Simulation summary

beta-SiC, Ni_Si defect, charge +2, no free-carrier scattering by r²SCAN + T-matrix and Boltzmann transport (remark: this method missed its lab check on dopants that give free carriers; the defect's scattering is probably a little low; may not be converged in the phonon mesh) → threshold defect concentration (lowering the lattice thermal conductivity at 300 K by 10%) 4.8e+18 cm⁻³, threshold defect concentration (lowering the lattice thermal conductivity at 300 K by 50%) 9.7e+19 cm⁻³